Simulation summary

Within DFT-PBEsol, the (10-10) facet of C14 Mg2Lu [P6_3/mmc, hexagonal] (10.2 Å film) is found to have a work function Φ of 3.52 eV.